First-principles data

r2SCAN+rVV10//rev-vdW-DF2 predicts that the reaction Ir(EtCp)(chd)* → Ir(cyclo[C(CHCH3)CHCHCHCH])(chd)* + H* on Ir(211) precovered with 1.6 (EtCp) per nm² (1.82 nm² cell, chd: 1,3-cyclohexadiene) (remark: the same calculation in rev-vdW-DF2 missed its lab check on clean surfaces' barriers; it binds differently on the clean surface; the clean surface's value is doubtful) has a change in transition-state energy from the clean surface, with both energies relative to the gas of 2.52 eV.
rev-vdW-DF2 predicts that the step CH3OH* → CH3O* + H* on DMPD-precovered Ru(10-15) (1.2 DMPD/nm²) (1.69 nm² cell, dmpd: 2,4-dimethylpentadienyl) (remark: this method missed its lab check on clean surfaces' barriers; the clean surface's cell may differ in width) has a change in transition-state energy from the clean surface, with both energies relative to the gas of 0.10 eV.